Sr2SbBr (R-3m) | LAK (remark: doubtful) | electron effective mass: 0.34 m_e
Au1 Ba1 Sc1 Te3 (P2_1/m, No. 11) | r²SCAN+SOC (remark: doubtful: the gap is so narrow that the bands may be inverted) | electron effective mass: 0.46 m_e
Cu2 Mg1 S4 Si1 (I-42m, No. 121) | DFT-PBEsol | electron effective mass: 0.23 m_e
ScTaN2O (Ima2) | DFT (r2SCAN) | electron effective mass: 0.47 m_e
Al1 As2 In4 P3 (I-4m2, No. 119) | DFT-PBEsol (remark: doubtful: it relaxed to a cell whose proportions differ from the given one's by over 8%) | electron effective mass: 0.05 m_e
K3F2Br (Immm) | rev-vdW-DF2 | electron effective mass: 0.47 m_e
Cu2 Se1 Si1 Te2 (Cmc2_1, No. 36) | DFT-PBEsol (remark: doubtful: the gap is so narrow that the bands may be inverted) | electron effective mass: 0.39 m_e
As1 Ca2 N1 Zn1 (P2_1/m, No. 11) | DFT (r2SCAN) | electron effective mass: 0.72 m_e
Ag1 Hg1 Li1 S3 Sn1 Te1 (P1, No. 1) | DFT (r2SCAN) | electron effective mass: 0.16 m_e
Pb1 Te2 Zn1 (P3m1, No. 156), ultrathin sheet, 1 layer | r²SCAN+D3(BJ) (remark: doubtful) | electron effective mass: 0.14 m_e
Al1 La1 Nb2 O8 (P2, No. 3) | DFT (LDA) (remark: doubtful) | electron effective mass: 4.01 m_e
Ag1 Na2 O4 P1 (I-42m, No. 121) | DFT (r2SCAN) | electron effective mass: 0.47 m_e
Cu2 S3 Se1 Si1 Zn1 (Ama2, No. 40) | DFT-PBEsol | electron effective mass: 0.17 m_e
In1 S1 Sb1 (C2/m, No. 12) | mTASK | electron effective mass: 0.27 m_e
Cd1 S3 Te2 Zn4 (Imm2, No. 44) | DFT (r2SCAN) | electron effective mass: 0.15 m_e
Br1 Ca1 O1 (C2/m, No. 12), ultrathin sheet, 3 layers | r²SCAN+D3(BJ) (remark: doubtful) | electron effective mass: 0.89 m_e